| compound | space group | theory | remark | result |
|---|---|---|---|---|
| RbIO$_3$ | Pmn2$_1$ | PBE0-1/3+SOC | without LO-TO splitting | top zone-centre optical mode 854 cm⁻¹ |
| KCsAl2Si2 | P4mm | DFT (LDA) | - | atomic volume 25.7 Å³/atom |
| Cr3Si-type Mo$_3$Pt | - | DFT-PBEsol | - | compression modulus 291 GPa |
| Mo3AsP2 | R32 | hybrid DFT (HSE06) | - | mean density of states in a window of roughly ±0.4 eV centred on E$_F$ 0.325 states/eV per atom |